HSE06 ΔSCF on r2SCAN geometries run on a-In–Ga–Zn–O with cation ratio In:Ga:Zn = 3:1:2, O atom (of a hydroxyl; neighbours Ga at 1.86 Å (which has 5 O), In at 2.11 Å (6 O); H at 1.015 Å; 1.01 Å from the defect) at interstitial H (charge +1; as a hydroxyl; nearest metals Ga at 2.3 Å, In at 2.7 Å, In at 2.7 Å, In at 2.9 Å and In at 2.9 Å) (remark: a learned potential made the glass; includes a lasting rearrangement of the glass; without the cell's charged background, about 0.2 eV higher per unit of positive charge) finished: ΔBE(O 1s) relative to the O mean in the defect-free film = 0.76 eV
ωB97M-V/SMD//B3LYP-D4 run on the aqueous oxidation of the Si-Si bond of Si(OH)3-Si(OH)3 (a cluster model of silicon) by HO2⁻, 3 further explicit waters, etchant at 1 mol/L, multistep oxidation (remark: this method missed its lab check) finished: gas-phase electronic contribution to the activation free energy at 25 °C = 34.9 kJ/mol, implicit solvation contribution to the free energy barrier at 25 °C = -0.2 kJ/mol, ΔZPE‡ at 25 °C = -7.9 kJ/mol, ΔH‡_thermal (25 °C, excl. ZPE) = 2.2 kJ/mol, entropic contribution (−TΔS‡) to the Gibbs free energy of activation at 25 °C = -3.7 kJ/mol
RPBE on r2SCAN geometries run on cubic titanium carbide (Fm-3m), osmium diffusing by the vacancy mechanism, substitutional on the C site, paired with V_C (remark: the same calculation in r2SCAN missed its lab check; an upper bound) finished: activation energy of diffusion at a fixed vacancy concentration = 0.98 eV
DFT-r2SCAN run on amorphous In-Ga oxide (In:Ga = 1:2), O atom (bonded to 2 In and 1 Ga; to 3 In and 1 Ga without the defect; 3.18 Å from the defect) at interstitial H (charge -1; as a hydroxyl; nearest metals Ga at 2.3 Å, Ga at 2.5 Å, Ga at 2.5 Å, Ga at 2.6 Å and In at 3.0 Å) (remark: such values missed their lab check; a learned potential made the glass; metals trap two of the electrons, and in HSE06 such forms are almost never as stable as charge +1; includes a lasting rearrangement of the glass) finished: C_Q (e²qQ/h) of ¹⁷O = 3.68 MHz, η (EFG) = 0.42